First-principles data

- Sb2OSSe (C2/m), atomically thin sheet, 1L: LDA theoretical minimum vertical band gap 1.756 eV
- ordered In0.2Ga0.2Al0.6Sb (Cm), (010) slab, 4.4 Å thin film: HSE03 theoretical minimum vertical band gap 1.768 eV
- Pb3SeTe2 (Immm): HSE06 theoretical minimum vertical band gap 0.967 eV
- Sn2Cd2MgSe5 (R3m), (11-20) slab, 8.1 Å thin film: PBEsol theoretical minimum vertical band gap 0.799 eV
- TlKCl4 (I41/a), (101) slab, 12.6 Å thin film: PBEsol theoretical minimum vertical band gap 2.523 eV
- SnSr2 (Pnma), (001) slab, 20.0 Å thin film: HSEsol theoretical minimum vertical band gap 0.400 eV
- BaInTaO5, (110) film, about 11 Å thick (on the ordered crystal's own axes), with Pb for the outermost Ba: HISS theoretical minimum vertical band gap 4.861 eV
- ordered Ga0.5Al0.5P0.75As0.25 (P3m1), (11-20) slab, 3.9 Å thin film: r2SCAN theoretical minimum vertical band gap 2.466 eV
- ordered Mg0.5Cd0.5S0.5Se0.5 (P3m1), (11-20) slab, 8.3 Å thin film: HSE12 theoretical minimum vertical band gap 3.611 eV
- AsNbO4 (P-1): HSE06+D3 theoretical minimum vertical band gap 4.195 eV
- CaKClBr2 (Cmcm), (110) slab, 12.1 Å thin film: HSE06 theoretical minimum vertical band gap 5.261 eV
- ZrBaN2, film, in (100) orientation,, about 10 Å thick, with strontium in place of the outermost barium: vdW-DF3-opt2 theoretical minimum vertical band gap 0.997 eV
- PbGeTeO6 (P312), (11-20) slab, 10.2 Å thin film: HISS+SOC theoretical minimum vertical band gap 4.611 eV
- Fr2Se3 (Cmc21), (110) surface, 13.0 Å film: HSE06 theoretical minimum vertical band gap 2.039 eV
- Al2Ga3InP6 (C2), (100) slab, 17.6 Å thin film: N12-SX theoretical minimum vertical band gap 1.888 eV
- ordered Cd0.4Zn0.6S (C2), (100) slab, 4.4 Å thin film: HISS theoretical minimum vertical band gap 2.891 eV